Calculated properties

BaSb3 [P21/c] by HSE06 hybrid DFT -> calculated electronic band gap 0.88 eV
Cu3ZnAl2 [Imma], -3.6% biaxial strain in the (001) plane by AM05 -> calculated electronic band gap 0.00 eV